Computed values

formula	symmetry	system	method	remark	σp(T = 300 K) for direct multiphonon capture of a hole at a defect of charge +1 [cm²]
4H-SiC	P63mc	vacancy of C next to interstitial H, on the quasi-cubic site of C, net spin 1 μB at charge +2 and 0 μB at charge +1, in a metastable form at charge +2	r2SCAN + one-dimensional multiphonon theory with HSE06 coupling	one charge is never the lowest (negative U); such values missed their lab check badly, and real capture can be far faster	3.4e-18